Calculated properties

[r2SCAN] Zn₃Rh₆NbHf₂ (Immm), under uniaxial strain of -1.5% in the [010] direction: frequency of the lowest Γ-point optical mode (negative values denote imaginary frequencies) = 74.16 1/cm